First-principles data

According to r2SCAN, rubidium bismuth oxide (RbBiO₂) [R3̄m, no. 166] has a volume of 18.7 Å³/atom.
According to r2SCAN+rVV10, scheelite-type NaO₄Re has a density of 5.68 g/cm³, an energy above competing phases of -191 meV/atom and a cohesive energy of 5.42 eV/atom. When it is measured, the density is 5.39 g/cm³.
At the HSE06 level, Ge₂HSi [P1, no. 1] shows a calculated band gap of 1.11 eV.
At the r2SCAN+rVV10 level, ClScTe [Cmcm, no. 63] shows a lowest optical vibration of 65 cm⁻¹ and a highest vibration at Γ, with the longitudinal shift of 314 cm⁻¹.
At the r2SCAN level, D023 Al₃Hf shows a volume of 16.9 Å³/atom.
According to r2SCAN+D4, Nb₂O₇Te [P2₁/c, no. 14] (remark: without LO-TO splitting) has a highest zone-center phonon frequency of 932 cm-1.
According to r2SCAN, Ba₂OP₂Ra₂ [I4/mmm, no. 139] has a calculated Kane energy of the transition across the least direct gap of 1.84 eV.
According to an independent-particle absorption spectrum (r2SCAN, shifted to HSE06's gap), SrHgS2 [R-3m] has a birefringence at 589 nm of 0.584, a refractive index at 589 nm of 2.09 and a calculated height of the onset of absorption above the band gap of 0.64 eV.
According to linear response in r2SCAN, the Ti-In compound Ti₃In [Pm3̄n, no. 223] has an electron-phonon coupling λ in r2SCAN of 0.60.
At the r2SCAN with spin-orbit coupling level, TaNbTe2I2 [Cm] shows a spin splitting at the valence edge in r2SCAN of 21 meV, a Rashba coefficient of the valence edge in r2SCAN of 0.13 eV Å, a share of the valence edge's spins on one axis in r2SCAN of 91 %, an overall share of the valence edge's spins on one axis in r2SCAN of 91 % and a spin splitting at the conduction edge in r2SCAN of 25 meV.
According to r2SCAN, lead tin iodide (PbSnI₄) [C2/m, no. 12] has a hole mass in the heaviest direction of 1.36 mₑ, a holes' distance to the next band at their edge of 0.68 eV, an electrons' least distance to the next band, among the states near their edge of 0.48 eV, a holes' least distance to the next band, among the states near their edge of 0.42 eV, a distance from the electrons' edge to the other spin's of 0.00 eV and a distance from the holes' edge to the other spin's of 0.00 eV.
According to optB86b-vdW, HISSn [C2/m, no. 12] has a formation energy of -0.35 eV/atom.
According to r2SCAN+rVV10, NiGa [P6/mmm] has a net magnetic moment of 0.00 μB/atom.
According to r2SCAN, the Zr-Tc-Os-Sn compound Zr₃Tc₂OsSn₃ [P6̄2m, no. 189] has a volume of 19.2 Å³/atom.
At the HSE06 level, B₃Dy₂Na₃O₉ [Amm2, no. 38] (remark: 4f levels left out) shows a calculated band gap of 5.64 eV.
At the r2SCAN level, the Cs-Cd compound CsCd₂ [Cmce, no. 64] (without spin polarization) shows a formation energy of -0.08 eV/atom.
At the PBEsol level, titanium rhodium hydride (TiRh₃H) [Pm3̄m, no. 221] shows a logarithmic mean energy of the phonons that couple of 22.3 meV and a product of λ and the phonons' mean square energy of 210 meV².
At the r2SCAN level, La4Pt2Au [I-42d] shows a volume of 28.1 Å³/atom.
At the r2SCAN+rVV10 level, ClH₂InSi [P2₁/m, no. 11] shows a density of 2.81 g/cm³, an energy above competing phases of 52 meV/atom and a cohesive energy of 3.04 eV/atom.
According to r2SCAN, half-Heusler MgPdSb [F4̄3m, no. 216] has a phonon-limited resistivity at 300 K of 10.4 μΩ cm.
According to LDA, tungsten osmium beryllium boride (W₂Os₅BeB₂) [P4/mbm, no. 127] has a reflectance at 58.4 nm by TDDFT of 39.6 %, a reflectance at 30.4 nm by TDDFT of 0.96 %, a depth of absorption at 58.4 nm by TDDFT of 4.4 nm and a depth of absorption at 30.4 nm by TDDFT of 17.4 nm.
According to PBEsol, Y2TiAl3 [R-3m] has a net magnetic moment of 0.00 μB/atom.
At the r2SCAN level, grumiplucite (Bi₂HgS₄) shows an electronic permittivity of 10.02.
At the r2SCAN level, radium palladium arsenide (RaPd₂As) [P4/nmm, no. 129] shows a density of 8.39 g/cm³, an energy above competing phases of 43 meV/atom, a cohesive energy of 3.87 eV/atom and a states at Fermi level of 0.33 per eV per atom.